First-principles data

## pristine (111) facet of Ir, ordered monolayer of the phosphonic acid C7H9O3P (R-PO(OH)2 → RPO3H* + ½ H2, R = benzyl), coverage 4.49 molecules nm⁻², 2 per surface cell
rev-vdW-DF2 results
remark: not checked against measurements
φ (uncoated substrate): 5.79 eV

## a-Si3N4 with coverages of 4.3 nm⁻² for F and 4.3 nm⁻² for NH, etch step F2(g) → F (on a further H) + F (on a further N), with the surface's N-H parted, which frees HF (the first reaction of F2 near the Si-N back bond of (*N)3SiF), near the site: one N that starts bonded to Si at 1.74, Si at 1.77 and Si at 1.79 Å, 1.16 nm² cell
HSE06-D3(BJ)//r2SCAN+rVV10 results
remark: not checked against measurements; one patch of a glass that a learned potential made; one site of one small amorphous model; the surface is metastable, as it has a lower form
adsorption energy of the pre-reaction complex (negative if exothermic): 0.11 eV

## Ca-substituted wurtzite ZnS (8.33% cation-site substitution), 0 GPa, Zn44Ca4S48 quasirandom supercell, single configuration
r2SCAN+rVV10 results
remark: not checked against measurements
longitudinal bulk acoustic wave velocity along the c axis, open circuit: 5.45 km/s

## otherwise clean GaAs(110) surface, reaction Al(CH3)2* → AlCH3* + CH3(g) (desorption of a radical) at a surface As atom, 1.35 nm² supercell
RPBE//r2SCAN+rVV10 results
remark: not checked against measurements
E_des: 2.48 eV